Within RPBE//r2SCAN+rVV10, the etch step (*Ge)SiI3 + I2(g) → *GeI + SiI4(g) (I2 breaking the last Si-Ge back bond) on Ge(111) with a single hydrogen atom chemisorbed on each first-layer germanium atom (in-plane cell area of 1.25 nm²) (remark: not checked against measurements) is found to have an energy change on adsorption of the intact reactant (negative if bound) of 0.15 eV, an E(separated products) − E(separated reactants) of -1.69 eV, an energy of reaction from infinitely separated reactants to surface-bound products prior to desorption of -1.45 eV and an E_des of the gaseous product of -0.24 eV. The reaction GeCl4(g) → GeCl3* + Cl* (dissociative adsorption) at two neighbouring rebonded atoms at a step's foot (bare Si and bare Si) on otherwise H-passivated Si(001)-2×1 surface with rebonded SB steps (surface supercell of 4.73 nm²) was studied in r2SCAN+rVV10 (remark: not checked against measurements), where its energy of adsorption before reaction, with negative values for bound states equals -0.42 eV and its reaction energy ΔE, separated reactants → product equals -3.38 eV.